DFT results

- ordered Cd0.4Zn0.6S0.4Te0.6 (R3m): Stillinger-Weber (force field) elastic constant C44 24.98 GPa, Poisson's ratio (Hill average) 0.311, longitudinal speed of sound in a polycrystal 4.332 km/s, transverse speed of sound in a polycrystal 2.270 km/s, elastic Debye temperature 252.8 K
- Sc4InGeC2 (P-6m2): SevenNet-l3i5 (machine-learned potential) elastic constant C44 52.07 GPa, Poisson's ratio (Hill average) 0.264, longitudinal speed of sound in a polycrystal 5.934 km/s, transverse speed of sound in a polycrystal 3.362 km/s, elastic Debye temperature 426.9 K
- Co3InAl2 (P4/mmm): MACE-MPA-0 (machine-learned potential) elastic constant C44 109.5 GPa, Poisson's ratio (Hill average) 0.273, longitudinal speed of sound in a polycrystal 6.035 km/s, transverse speed of sound in a polycrystal 3.372 km/s, elastic Debye temperature 477.8 K
- CaRhNiGa2 (I-4m2): SevenNet-l3i5 (machine-learned potential) elastic constant C44 22.52 GPa, Poisson's ratio (Hill average) 0.384, longitudinal speed of sound in a polycrystal 4.264 km/s, transverse speed of sound in a polycrystal 1.852 km/s, elastic Debye temperature 237.6 K
- Ta2W7 (P-3m1): MACE-MPA-0 (machine-learned potential) elastic constant C44 149.9 GPa, Poisson's ratio (Hill average) 0.331, longitudinal speed of sound in a polycrystal 5.365 km/s, transverse speed of sound in a polycrystal 2.694 km/s, elastic Debye temperature 353.6 K
- HfNi2P2 (P-3m1): r²SCAN elastic constant C44 75.28 GPa, Poisson's ratio (Hill average) 0.318, longitudinal speed of sound in a polycrystal 5.705 km/s, transverse speed of sound in a polycrystal 2.949 km/s, elastic Debye temperature 407.4 K
- GaAl3P2Bi2 (R3m): GGA-PBEsol elastic constant C44 23.95 GPa, Poisson's ratio (Hill average) 0.294, longitudinal speed of sound in a polycrystal 4.207 km/s, transverse speed of sound in a polycrystal 2.273 km/s, elastic Debye temperature 255.9 K
- LaHI2 (R3m): PET-MAD-S 1.6+D3(BJ) (machine-learned potential) elastic constant C44 6.09 GPa, Poisson's ratio (Hill average) 0.243
- CaBiSbTiO6 (R3): MACE-MPA-0 (machine-learned potential) (remark: doubtful: the cell is unstable against strain in DFT) elastic constant C44 11.31 GPa, Poisson's ratio (Hill average) 0.341, longitudinal speed of sound in a polycrystal 3.567 km/s, transverse speed of sound in a polycrystal 1.753 km/s, elastic Debye temperature 236.6 K
- In2B2AsSb3 (P-4m2): PET-OMAD-S (machine-learned potential) elastic constant C44 26.03 GPa, Poisson's ratio (Hill average) 0.331, Vickers hardness (empirical estimate) 3.892 GPa, longitudinal speed of sound in a polycrystal 4.120 km/s, transverse speed of sound in a polycrystal 2.071 km/s, elastic Debye temperature 240.1 K
- MgCo2In (Fm-3m): DFT-LDA elastic constant C44 111.7 GPa, Poisson's ratio (Hill average) 0.270, longitudinal speed of sound in a polycrystal 5.673 km/s, transverse speed of sound in a polycrystal 3.186 km/s, elastic Debye temperature 445.2 K
- Na2YAgBr6 (R3): MACE-MPA-0 (machine-learned potential) elastic constant C44 2.25 GPa, highest zone-centre vibration of the computed cell 190.7 cm⁻¹, Poisson's ratio (Hill average) 0.360, longitudinal speed of sound in a polycrystal 2.050 km/s, transverse speed of sound in a polycrystal 0.958 km/s, elastic Debye temperature 99.38 K